Calculated properties

K3O12U4 [C2/m, monoclinic] | r2SCAN+U | density 5.82 g/cm³ | energy above competing phases 55 meV/atom
AuLuSe2 [C2/m, monoclinic] | r2SCAN+rVV10 | density 8.44 g/cm³ | cohesive energy 4.66 eV/atom
Fe2La2O7Sr [P42/mnm, tetragonal] | r2SCAN+U | density 6.19 g/cm³ | energy above competing phases -6 meV/atom
double perovskite MoNiO6Sr2 [I4/m, tetragonal] | r2SCAN+U | density 5.80 g/cm³ | energy above competing phases -30 meV/atom
KSbZn [P63/mmc, hexagonal] | r2SCAN meta-GGA | density 4.02 g/cm³ | energy above competing phases -107 meV/atom | cohesive energy 2.15 eV/atom
Bi2Se2Te [P-3m1, trigonal] | r2SCAN+rVV10 | density 7.41 g/cm³ | cohesive energy 2.94 eV/atom; vs measured: Bi2Se2Te (skippenite, R-3m): density 7.94 g/cm³ (calculated from X-ray cell)
Co4MgMn [F-43m, cubic] | DFT (PBE) | density 6.86 g/cm³ | energy above competing phases 47 meV/atom | cohesive energy 4.22 eV/atom | states at Fermi level 1.08 per eV per atom
InTeI [P21/c] | r2SCAN+rVV10 | density 5.24 g/cm³ | energy above competing phases -27 meV/atom | cohesive energy 2.73 eV/atom; vs measured: density 5.07 g/cm³ (monoclinic, experimental density, not X-ray)
BBa2C3N3 [P21/m, monoclinic] | r2SCAN meta-GGA | density 3.60 g/cm³ | cohesive energy 5.74 eV/atom
BaSiZn [P63/mmc, hexagonal] | r2SCAN meta-GGA | density 4.75 g/cm³ | energy above competing phases -30 meV/atom | cohesive energy 3.19 eV/atom | states at Fermi level 0.22 per eV per atom
Mg2AgTl [Cmcm] | r2SCAN meta-GGA | density 6.93 g/cm³ | energy above competing phases 93 meV/atom | cohesive energy 2.13 eV/atom | states at Fermi level 0.26 per eV per atom
FeO [Cccm, orthorhombic] | r2SCAN+U | density 4.87 g/cm³ | energy above competing phases 78 meV/atom; vs measured: FeO (wüstite, Fm-3m): density 5.7 g/cm³
Ni3Tl [I4/mmm] | r2SCAN+rVV10 | density 10.61 g/cm³ | energy above competing phases 178 meV/atom | cohesive energy 4.09 eV/atom | states at Fermi level 0.74 per eV per atom
F4Nb [Immm, orthorhombic] | r2SCAN+rVV10 | density 4.19 g/cm³ | energy above competing phases 92 meV/atom | cohesive energy 5.24 eV/atom; vs measured: F4Nb (tetragonal, I4/mmm): density 4.01 g/cm³ (298 K)
La4C2TeCl2 [P-3m1] | r2SCAN+D4 | density 5.38 g/cm³
BiLi7Pb [P3m1, trigonal], NM calculation | r2SCAN meta-GGA | density 4.60 g/cm³ | cohesive energy 2.26 eV/atom | states at Fermi level 0.12 per eV per atom
Cs2F4Zn [I4/mmm, tetragonal] | r2SCAN meta-GGA | density 5.12 g/cm³ | energy above competing phases -13 meV/atom | cohesive energy 3.75 eV/atom
CuLaS2 [Pnma, orthorhombic] | DFT (PBE) | density 4.69 g/cm³ | energy above competing phases 51 meV/atom | cohesive energy 4.89 eV/atom; vs measured: CuLaS2 (monoclinic, P21/c): density 5.3 g/cm³ (single crystal, X-ray density)
Cl2NbSe2 [C2/m, monoclinic] | vdW-DF-cx | density 4.64 g/cm³ | energy above competing phases -2 meV/atom
Ca2Ag7 [Cmcm] | r2SCAN meta-GGA | density 7.53 g/cm³ | energy above competing phases -23 meV/atom | cohesive energy 2.91 eV/atom | states at Fermi level 0.34 per eV per atom
CoPSe [Fdd2, orthorhombic] | DFT (PBEsol) | density 6.47 g/cm³ | states at Fermi level 0.04 per eV per atom; vs measured: CoPSe (pyrite-type derivative, Pa-3): density 6.29 g/cm³ (298 K, high-pressure modification, X-ray density)
CsCl-type RuSi [Pm-3m, cubic] | HSEsol | density 8.92 g/cm³ | energy above competing phases 9 meV/atom; vs measured: density 8.5 g/cm³ (β, B2)
GePbS4Tl2 [Cc, monoclinic] | r2SCAN+rVV10 | density 6.36 g/cm³ | energy above competing phases 45 meV/atom | cohesive energy 3.54 eV/atom; vs measured: GePbS4Tl2 (monoclinic, P21/c): density 6.38 g/cm³ (calculated from X-ray cell)
Cs2GeO3 [Cmc21, orthorhombic] | DFT (PBE) | density 4.54 g/cm³ | energy above competing phases 38 meV/atom | cohesive energy 4.09 eV/atom
K2MgSc2S5 [R3m] | r2SCAN+rVV10 | density 2.67 g/cm³ | energy above competing phases 34 meV/atom | cohesive energy 4.70 eV/atom
Be2CrN4Zn [Pmn21, orthorhombic] | r2SCAN+rVV10 | density 4.36 g/cm³ | energy above competing phases 103 meV/atom | cohesive energy 4.73 eV/atom
LiO4ScTi [P2/c, monoclinic] | r2SCAN meta-GGA | density 3.55 g/cm³ | cohesive energy 6.38 eV/atom
K2Mn3S4 [C2/m, monoclinic] | r2SCAN meta-GGA | density 2.94 g/cm³ | energy above competing phases 32 meV/atom | cohesive energy 3.85 eV/atom; vs measured: K2Mn3S4 (orthorhombic): density 2.85 g/cm³ (single crystal, pycnometry)
BaO3Te [P213, cubic] | DFT (PBE) | density 4.94 g/cm³ | energy above competing phases 22 meV/atom | cohesive energy 4.64 eV/atom
LiO3V [C2/m, monoclinic] | r2SCAN+rVV10 | density 2.67 g/cm³ | cohesive energy 5.55 eV/atom; vs measured: LiO3V (monoclinic, C2/c): density 3.0005 g/cm³
Cs3P5Ru4 [C2/m, monoclinic] | r2SCAN+rVV10 | density 5.50 g/cm³ | energy above competing phases 33 meV/atom | cohesive energy 4.57 eV/atom | states at Fermi level 0.28 per eV per atom
XA-type AlFe2Ni | DFT (PBE) | density 6.94 g/cm³ | energy above competing phases 44 meV/atom | cohesive energy 4.79 eV/atom | states at Fermi level 0.49 per eV per atom